We ran HSE06 hybrid DFT on the point defect Ta_Ti in rutile titanium(IV) oxide (charge 0, spin 1/2, about C2v symmetry, nucleus: Ti with 6 O at 2.00 to 2.03 Å, with the most spin) (remark: not checked against measurements; the defect's images may have set the spin's place) and found that its ⁴⁷Ti quadrupolar coupling constant is 34.2 MHz and its η_EFG is 0.07.